Calculated properties

1. orthorhombic BeZn₈As₆ [Pmma]: r2SCAN magnetic moment 0.00 μ_B/atom
2. cubic YCu₃O₃ [Im3̄]: r2SCAN+U magnetic moment 0.00 μ_B/atom
3. tetragonal Ga₄GeSb₂Se [I4̄2m]: r2SCAN+rVV10 magnetic moment 0.00 μ_B/atom
4. BeO [P42/mnm]: r2SCAN magnetic moment 0.00 μ_B/atom
5. tetragonal TaW₂Si₅ [P4/mmm]: r2SCAN magnetic moment 0.00 μ_B/atom
6. rhombohedral La₂AsBr₂ [R3̄m]: vdW-DF3-opt2 magnetic moment 0.00 μ_B/atom
7. monoclinic Sr₃Pb₂Be₄Ti₄O₁₇ [C2]: r2SCAN magnetic moment 0.00 μ_B/atom
8. orthorhombic Ag₃B₅O₉ [P2₁2₁2₁]: HSE06 magnetic moment 0.00 μ_B/atom
9. orthorhombic CaY₂Te₃ [Immm]: r2SCAN+rVV10 magnetic moment 0.00 μ_B/atom
10. cubic Cd [Fm3̄m]: r2SCAN magnetic moment 0.00 μ_B/atom
11. ZnGa2GeN4 [I-4]: r2SCAN magnetic moment 0.00 μ_B/atom
12. monoclinic TaO(AsO₄) [C2]: r2SCANh magnetic moment 0.00 μ_B/atom
13. rhombohedral Sb2Te3 [R-3m]: r2SCAN+rVV10 magnetic moment 0.00 μ_B/atom
14. rhombohedral ZrV₂O₇ [R3̄]: r2SCAN magnetic moment 0.00 μ_B/atom
15. TaNb2B3O12 [I41/amd]: r2SCAN magnetic moment 0.00 μ_B/atom
16. orthorhombic Sr₃AgHBrF₃ [Imm2]: HSEsol magnetic moment 0.00 μ_B/atom
17. orthorhombic ScZr₂N₃ [Immm]: r2SCAN magnetic moment 0.00 μ_B/atom
18. B1 PbS: r2SCAN magnetic moment 0.00 μ_B/atom
19. ScTi2Co2Sb3 [Pmn21]: r2SCAN+rVV10 magnetic moment 0.00 μ_B/atom
20. triclinic Tl₈Cd₃Zn₉Te₁₆ [P1]: r2SCAN magnetic moment 0.00 μ_B/atom
21. cubic Li₃Mn₄CoNi₄Si₄ [P4̄3m]: r2SCAN magnetic moment 1.12 μ_B/atom
22. orthorhombic Ni₂SnAs [Pmmn]: r2SCAN magnetic moment 0.00 μ_B/atom
23. rhombohedral HfTa₆Fe₈Sb₇ [R3]: r2SCAN magnetic moment 0.00 μ_B/atom
24. zircon-type ZrSiO₄: PBEsol magnetic moment 0.00 μ_B/atom
25. Ag2BiNi2V2O8(AsO4) [C2/c]: r2SCAN+U (remark: the magnetic order is undecided) magnetic moment 0.00 μ_B/atom
26. Ti6HgB8C [R3m]: r2SCAN magnetic moment 0.00 μ_B/atom
27. Sc8O7 [R-3m]: r2SCAN magnetic moment 0.00 μ_B/atom
28. hexagonal Rh₃Sn₂Bi [P6̄2m]: r2SCAN magnetic moment 0.00 μ_B/atom
29. triclinic Sc₂GeS₅ [P1̄]: r2SCAN magnetic moment 0.00 μ_B/atom
30. rocksalt BaO [Fm3̄m]: HSE06 magnetic moment 0.00 μ_B/atom
31. InAsTe3 [C2/m]: r2SCAN+rVV10 magnetic moment 0.00 μ_B/atom
32. orthorhombic AlTeBr [Pbca]: HSE06+D3 magnetic moment 0.00 μ_B/atom